First-principles data

Q: What does rev-vdW-DF2 give for a coherent epitaxial V layer on an fcc Co(110) substrate (remark: the same calculation in r2SCAN+rVV10 missed its lab check on wetting; the program warned about an electronic state)?
A: The binding energy per atom of the first monolayer against free atoms (positive if bound) is 5.55 eV.

Task: estimate the r2SCAN+rVV10 result for pseudomorphic Pd on Rh(110) (remark: this method missed its lab check on wetting; the slab's magnetism may be an artefact).
Answer: binding energy per atom of the first monolayer against free atoms (positive if bound) 4.77 eV and energy per atom to bury the first monolayer under the substrate's top layer 0.56 eV

Q: What does rev-vdW-DF2 give for pseudomorphic Ni on Ag(110) (remark: the same calculation in r2SCAN+rVV10 missed its lab check on wetting; the program warned about an electronic state)?
A: The binding energy per atom of the first monolayer against free atoms (positive if bound) is 3.72 eV.